{"compound": "InAs", "system": "substitutional Fe on the In site (Fe_In), neutral, 5 unpaired electrons", "method": "r2SCAN meta-GGA", "remark": "the host's gap nearly or wholly closes in this functional", "Fe–As bond-stretching stiffness for each of the 4 As atoms closest to Fe [eV/Å²]": 4.4}